Simulation summary

formula; space group; system; functional; remark; electron effective mass m* [m_e]
InGa3Al2P6; C2; -; r²SCAN; doubtful; 0.38
C2N2H5Cl; Cmc2_1; atomically thin sheet, 2 ML; HISS; -; 2.74
Ga6AsP4Sb; P1; -; r²SCAN; doubtful; 0.24
HfPtS3Se; Pm; atomically thin sheet, 1 monolayer; r²SCAN+D3(BJ); -; 0.39
BaSnNb2O8; C2/m; -; r²SCAN+rVV10; doubtful; 2.10
AgBC4PN3; R3m; -; r²SCAN; -; 3.06
RaPtBr2Cl4; C2; -; mBEEF; doubtful; 0.62
SnTeS4; C2/m; atomically thin sheet, 5 ML; r²SCAN+D3(BJ)-ATM+SOC; doubtful; 0.40